Simulation summary

PbHfO3 (space group R3c) by r²SCAN -> ε_elec from r2SCAN 5.52
rhombohedral AcNaO2 (space group R-3m) by r²SCAN -> ε_elec from r2SCAN 3.66
Sr2ScSbO6 (space group P21/c) by r²SCAN -> ε_elec from r2SCAN 3.90
tetragonal FLuS (space group P4/nmm) by r²SCAN -> ε_elec from r2SCAN 5.46
Cs2ThF6 (space group Fm-3m) by r²SCAN -> ε_elec from r2SCAN 2.05
monoclinic HfO6Zr2 (space group C2/c) by r²SCAN -> ε_elec from r2SCAN 4.96
cubic Ba2O6SnZr (space group Fm-3m) by r²SCAN -> ε_elec from r2SCAN 4.26
cubic Be3F12Sc2 (space group P213) by r²SCAN -> ε_elec from r2SCAN 1.82
Re3S2Br5 (space group R3) by r²SCAN -> ε_elec from r2SCAN 4.72
rhombohedral F6PbPt (space group R-3) by r²SCAN -> ε_elec from r2SCAN 3.40
rhombohedral As2K4Zn (space group R-3m) by r²SCAN -> ε_elec from r2SCAN 4.50
orthorhombic GeLi2MgO4 (space group C2221) by r²SCAN -> ε_elec from r2SCAN 2.72
RbBi2IF6 (space group Cmmm) by r²SCAN -> ε_elec from r2SCAN 3.47
orthorhombic GaK2NaP2 (space group Ibam) by r²SCAN -> ε_elec from r2SCAN 5.80
AlSeBr (space group Pca21) by r²SCAN -> ε_elec from r2SCAN 4.10
Rb2Li2SnO4 (space group P-1) by r²SCAN -> ε_elec from r2SCAN 2.89
monoclinic CNORb (space group Cm) by r²SCAN -> ε_elec from r2SCAN 2.33
Cs2AgCuBr6 (space group I4/mmm) by r²SCAN -> ε_elec from r2SCAN 17.99
LiLuS2 (space group P-3m1) by r²SCAN -> ε_elec from r2SCAN 5.53
Rb2Pb2O3 (space group P42/nnm) by r²SCAN -> ε_elec from r2SCAN 4.44
tetragonal KO4ScSi (space group I-4) by r²SCAN -> ε_elec from r2SCAN 2.51
monoclinic FOSc by r²SCAN -> ε_elec from r2SCAN 3.50
H2O (space group P41212) by r²SCAN -> ε_elec from r2SCAN 2.00 [experimental value: H2O (ice I, P63/mmc): electronic permittivity = 1.72 (243 K, square of optical refractive index)]
Bi2S3 (space group Pnma) by r²SCAN -> ε_elec from r2SCAN 15.55 [experimental value: electronic permittivity = 10.9 (orthorhombic)]